Calculated properties

When a complex of C on the B site and a N-on-B antisite in h-BN (at the measured lattice, charge 0, spin 1/2, about C1 symmetry, nucleus: N with 1 C at 1.28 Å and 1 B at 1.44 Å, 2.21 Å from the atom with the most spin) is calculated with r²SCAN on HSE06 geometries (remark: in a test radical the isotropic part was over 25% off the all-electron value), the ¹⁴N isotropic hyperfine coupling constant is 35.8 MHz and the axial part b of the ¹⁴N hyperfine interaction (A∥ = a_iso + 2b) is 4.01 MHz.

When a Ga atom (bonded to 4 O; to 5 O without the defect; 3.92 Å from the defect) at an O vacancy holding one H (charge -1; as H on metal; the missing O was bonded to 3 Ga; nearest metals Ga at 1.8 Å, Ga at 1.8 Å, Ga at 2.6 Å, Ga at 3.4 Å and Ga at 3.5 Å) in amorphous indium gallium oxide with an atomic In:Ga ratio of 1:5 is calculated with LAK on r²SCAN geometries (remark: such values missed their lab check; a learned potential made the glass; metals trap two of the electrons, and in HSE06 such forms are almost never as stable as charge +1; includes a lasting rearrangement of the glass), the ⁷¹Ga C_Q is -25.0 MHz.

When a complex of Si on the La site and Zr on the La site in hexagonal La2O3 (charge +1, spin 1/2, about Cs symmetry, nucleus: Si with 4 O at 1.64 to 1.70 Å, 1 Zr at 3.09 Å and 2 La at 3.23 Å, part of the defect, 3.09 Å from the atom with the most spin) is calculated with DD-PBE0 on HSE06 geometries (remark: this charge is never the stable one), the N↑ − N↓ in the atom's Voronoi cell is 0.008 electrons.

When B on Ga's site next to a vacancy of N in wurtzite GaN (P63mc) (net spin 1 μB at charge +2 and 0 μB at charge +1, in a metastable form at charge +1) is calculated with HISS (remark: one charge is never the lowest (negative U); such values missed their lab check), the structural relaxation energy of the q = +2 state from the atomic positions of the q = +1 state is 1.06 eV, the Huang-Rhys parameter for charge state +2, from the relaxed geometry of charge state +1 is 44, the 1D effective phonon energy ħΩ, charge +2, +2/+1 CCD is 22 meV, the structural relaxation energy of the q = +1 state from the atomic positions of the q = +2 state is 1.12 eV, the Huang-Rhys parameter for charge state +1, from the relaxed geometry of charge state +2 is 41 and the 1D effective phonon energy ħΩ, charge +1, +2/+1 CCD is 25 meV.

When atomic F adsorbed on Si-terminated NbSi2(10-12) precovered with 13.7 Si per nm² (slab area 1.53 × 10⁻¹⁴ cm² per cell) is calculated with rev-vdW-DF2 (remark: the surface itself rearranges; the layer has a lower arrangement that the search missed), the sum of net atomic Bader charges over the adsorbate is -0.86 e, the adsorption-induced work function change is 0.23 eV and the highest-frequency harmonic mode of the adsorbate is 611 1/cm.

When (Mg, Ta)-codoped GaN in the rocksalt structure (16.7% and 8.33% of cation sites, respectively) (zero pressure, one Ga36Mg8Ta4N48 SQS) is calculated with r²SCAN+rVV10 (remark: this method missed its lab check), the energy relative to the wurtzite phase is 540.6 meV per formula unit.

When Au on the Nb site in Nb4N3 (No. 139) (most stable of the symmetry-inequivalent sites, chemical-potential limits from the pure elements or the onset of spontaneous vacancies, other compounds neglected) is calculated with RPBE on r²SCAN geometries (remark: not checked against measurements), the solution energy of Au under Nb-rich conditions, relative to bulk Au is 3.39 eV and the solution energy of Au under N-rich conditions, relative to bulk Au is 2.02 eV.

We ran r²SCAN on r²SCAN+rVV10 geometries on a surface Ti atom (bonded to 2 F and 4 O, and to O of the adsorbate; 1.5 Å below the adsorbate-free surface's top heavy atom) beside intact adsorbed acetic acid on fluorinated anatase TiO2(101), with 5.2 terminal F and 5.2 bridging F per nm² (coverage 0.86 per nm²) and found that its Ti Bader charge (ground state) is 2.40 e and its Bader charge of Ti with the core hole (hole charge included) is 2.18 e.

We ran HSE06 on a complex of Cl on the O site and N on the O site in α-Al2O3 (charge +1, spin 1/2, about C1 symmetry, nucleus: O with 4 Al at 1.87 to 1.97 Å, 2.81 Å from the atom with the most spin) and found that its principal component of A(¹⁷O) with the smallest absolute value is -1.67 MHz, its ¹⁷O HFC principal value A_ii (second largest in magnitude) is -1.69 MHz, its largest-magnitude principal value of the ¹⁷O hyperfine tensor is -9.79 MHz and its core-polarization contribution to the ¹⁷O isotropic hyperfine coupling constant is 1.92 MHz.

When the reaction O2 → O* + O* (dissociative adsorption) on adsorbate-free Cu(111) (slab model with a 0.88 nm² lateral cell) is calculated with r²SCAN+rVV10 (remark: not checked against measurements), the reactant adsorption energy (negative if bound) is -1.08 eV, the reaction energy relative to the separated reactants is -3.41 eV and the reaction energy relative to the separated reactants, product at the best site found is -3.61 eV.

We ran r²SCAN on an O atom (bonded to 1 In and 2 Ga; 4.00 Å from the defect) at an O vacancy (charge 0; the missing O was bonded to 3 In; nearest metals In at 1.9 Å, In at 1.9 Å, In at 2.3 Å, Zn at 3.5 Å and Zn at 3.5 Å) in amorphous InGaZnO_x (In/Ga/Zn molar ratio 3/1/2) (remark: such values missed their lab check; a learned potential made the glass) and found that its electric quadrupole coupling constant C_Q of the O-17 nucleus is 5.16 MHz and its EFG asymmetry parameter η is 0.32.

When vacancy-assisted Os migration in HfB2 (No. 191) (substitutional on the Hf site, paired with V_Hf) is calculated with r²SCAN (remark: not checked against measurements; may not be converged with the cell's size), the impurity–vacancy binding energy (positive if attractive) is 0.85 eV.

We ran DD-PBE0 on HSE06 geometries on a complex of In on the Hf site and S on the O site in monoclinic HfO2 (charge 0, spin 1/2, on the O site with 3 Hf at a mean 2.08 Å, about C1 symmetry, nucleus: O with 2 Hf at 2.06 to 2.07 Å, 1 In at 2.34 Å and 1 S at 2.36 Å, 2.36 Å from the atom with the most spin) (remark: this charge is never the stable one) and found that its isotropic part of the ¹⁷O hyperfine tensor is -62.9 MHz, its ¹⁷O anisotropic hfi parameter (A∥ − a)/2 is -58.9 MHz, its nuclear quadrupole coupling constant of ¹⁷O is -4.98 MHz and its N↑ − N↓ in the atom's Voronoi cell is 0.356 electrons.

We ran r²SCAN with semicore states on an O atom (bonded to 1 In and 3 Ga at 1.88 to 2.33 Å) in amorphous indium gallium oxide with an atomic In:Ga ratio of 1:2 (pristine, quenched model 3) (remark: such values missed their lab check; a learned potential made the glass) and found that its electric quadrupole coupling constant C_Q of the O-17 nucleus is 1.97 MHz.

We ran PBEsol at r²SCAN's lattice on a complex of a H interstitial and a H interstitial in zinc-blende InP (charge state 0, D_2d symmetry) and found that its hydrogen–hydrogen bond distance in the defect centre (cell of 64 sites, Brillouin zone sampled at one point) is 0.777 angstrom.

When Ag solute at the Σ7(0001) twist GB in hcp Ru (on Ru sites, solute coverage 0.75 atoms/nm²) is calculated with r²SCAN + Landauer transport (remark: this method missed its lab check on pure metals' clean boundaries; may not be converged), the ΔRA relative to the clean boundary is 0.005 fΩ m², the resistance–area product (RA) is 0.633 fΩ m², the mean reflection coefficient for electrons is 51.6 % and the Landauer conductance divided by cross-sectional area is 0.8157 ×10¹⁵ S/m².

When the 11 O atoms (those within 4 Å of the defect) at interstitial H (charge -1; as H on metal; nearest metals Zn at 1.6 Å, Zn at 1.8 Å, Ga at 3.1 Å, Ga at 3.1 Å and Zn at 3.3 Å) in amorphous Ga-Zn oxide (Ga:Zn = 1:1) is calculated with r²SCAN (remark: not checked against measurements; a learned potential made the glass; usually not the lowest form at this charge; without the cell's charged background, about 0.2 eV higher per unit of positive charge), the average defect-induced change in the initial-state O 1s binding energy of the same atoms is -0.10 eV.

When Gd,Ge-codoped polar orthorhombic (Pca2_1) Hf0.5Zr0.5O2 with Gd on 6.25% and Ge on 3.12% of the cation sites and compensating vacancies on 1.56% of the O sites (mechanically free, single Zr15Hf14Gd2GeO63 SQS, monodomain, long axis as 1, polarization as 3, sign of P taken from the fluorite reference) is calculated with r²SCAN (remark: not checked against measurements), the stiffness matrix element C44 is 73 GPa, the stiffness matrix element C55 is 65 GPa and the stiffness matrix element C66 is 104 GPa.

We ran optB88-vdW//rev-vdW-DF2 on the reaction Co(Me-amd)2(g) → Co(s) + C2H4(g) + C2H2(g) + 4 HCN(g) + 4 H2(g) (Me-amd: N,N'-dimethylacetamidinate) (remark: this method missed its lab check, putting depositions too far uphill) and found that its reaction energy without zero-point or thermal corrections is 8.77 eV, its ΔG_rxn (200 °C, each gas at 1 bar) is 1.46 eV, its ΔG_rxn (300 °C, each gas at 1 bar) is 0.22 eV and its ΔG_rxn (400 °C, each gas at 1 bar) is -1.04 eV.

When the reaction HCHO* → HCO* + H* on Mo(110) precovered with 2.9 (CH3)3CN per nm² (1.75 nm² cell) is calculated with r²SCAN+rVV10//rev-vdW-DF2 (remark: the same calculation in rev-vdW-DF2 missed its lab check on clean surfaces' barriers; any barrier to entering the layer is left out), the transition-state energy referenced to the vapor-phase reactant is -2.03 eV.

We ran PBEsol ΔSCF on HSE06 geometries on an O atom (bonded to 2 Al at 1.84 to 1.87 Å and 1 Ga at 1.85 Å; 3.0 Å from the defect's centre; 0.8 Å into the amorphous Al2O3 from the interface at the Ga face (0001) of Al0.25Ga0.75N) at a Ga dangling bond (backed by three N) with added OH (charge 0; 0.3 Å into the amorphous Al2O3 from the interface at the Ga face (0001) of Al0.25Ga0.75N) in a stack of Al2O3/Al0.25Ga0.75N(0001) interface (remark: atoms' shifts narrowly missed their lab check; one small model of the interface; the glass has partly ordered) and found that its XPS binding-energy shift of O 1s from the same atom's defect-free value is -0.32 eV, its O 1s chemical shift due to initial-state effects, relative to the same atom in the defect-free system is -0.34 eV and its O 1s ΔBE, final-state part (with defect minus without, same atom) is 0.02 eV.

When Co on the Sn site in cassiterite (SnO2) (net spin moment: 3 μB for charge 0, 4 μB for charge -1, metastable defect configuration for charge 0) is calculated with r²SCAN (remark: a lower electronic state was found), the total mass-weighted distortion ΔQ (0/-1) is 1.62 amu^½ Å and the largest atomic displacement between the 0 and -1 charge states is 0.12 angstrom.

We ran r²SCAN+rVV10//rev-vdW-DF2 on Si2H6(ads) → SiH3SiH2(ads) + H(ads) on Ti5Si3(0001) with mixed Si/Ti termination (remark: not checked against measurements; run without spin, with rev-vdW-DF2's change with spin added; the program warned about an electronic state) and found that its reaction energy at infinite separation of the adsorbed species is -1.51 eV.

When Hf on Al's site in InAlP2 (P-4m2) is calculated with HSE06 (remark: this method missed its lab check on levels), the zero-phonon energy for hole capture at a centre of charge 0 is 1.74 eV, the structural relaxation energy after a defect of charge 0 captures a hole is 0.13 eV, the free-to-bound emission peak (radiative hole capture, initial q = 0) is 1.61 eV and the free-to-bound emission linewidth at 300 K (hole capture in charge state 0) is 0.19 eV.